Calculated properties

compound; space group; case; theory; remark; ionization potential [eV]
AgCrP₂S₆; P2/c, No. 13; free-standing 2D crystal, 1-layer; HSE03; not the ground state; 6.62
Hf₃PtS₈; P2/m, No. 10; free-standing 2D crystal, 2 monolayers; r2SCAN+D3(BJ); -; 6.52
wolframite-type GaNbO₄; -; (010) slab, 11.1 Å thick film; r2SCAN+D3(BJ)-ATM; -; 7.72
Mg₂Cd₃Se₂Te₃; I4̄m2, No. 119; (100) slab, 4.5 Å thick film; PBEsol; -; 5.67
CsNa₂CuS₂; I4/mmm, No. 139; (100) slab, 4.9 Å thick film; PBEsol; -; 3.32
CaZnSn; Pnma, No. 62; (001) slab, 4.0 Å thick film; HSEsol; -; 3.07
Ag₂GeSTe₂; Cmc2₁, No. 36; (100) slab, 13.0 Å thick film; r²SCAN; -; 5.15
Sc₂Se₃; R3̄m, No. 166; free-standing 2D crystal, 3 monolayers; rVV10; -; 6.32
Sr₂SbBr; I4₁/amd, No. 141; (100) slab, 9.7 Å thick film; PBEsol; -; 3.48
Bi₂STeI₂; -; point defect S_Te× in a sheet, 36 atoms per supercell; HISS; doubtful; 6.91
In3AsSSe2; Pmn21; (100) surface, 10.3 Å film; HSE06; -; 6.02
MgSnAt₄; C2/m, No. 12; free-standing 2D crystal, 2 monolayers; HSE06+D3; -; 5.56
1T-VBr₂; -; free-standing 2D crystal, 1-layer; HSE06+D3; not the ground state; 6.40
Al₂Si₂P₃Br₃; P31m, No. 157; free-standing 2D crystal, 3 monolayers; rev-vdW-DF2; doubtful; 6.36
MgCdSSe; Pmc2₁, No. 26; (010) slab, 14.4 Å thick film; mTASK; -; 6.40
In₂Te₃; R3̄c, No. 167; (0001) slab, 10.0 Å thick film; r²SCAN; -; 5.72
InSiTe3; -; neutral Te vacancy in a sheet, 30-atom cell; r²SCAN; doubtful; 5.37
InSbS; C2/m, No. 12; free-standing 2D crystal, 2 monolayers; rVV10; -; 5.44
SrCuSb; P6₃/mmc, No. 194; (112̄0) slab, 4.5 Å thick film; optPBE-vdW; -; 4.02
CaSn2Se3; C2/m; (010) surface, 19.0 Å film; LDA; -; 5.11
SrSeO₄; I4₁/a, No. 88; (001) slab, 12.1 Å thick film; HSE03; -; 8.29
In₇GaSe₈; Cm, No. 8; free-standing 2D crystal, 1-layer; r2SCAN+D3(BJ); doubtful; 6.17
TlHfS₂F; P2₁/m, No. 11; (100) slab, 15.0 Å thick film; r²SCAN; -; 6.30
Sr₂AgO₂Br; R3̄m, No. 166; (112̄0) slab, 4.0 Å thick film; r²SCAN; -; 4.08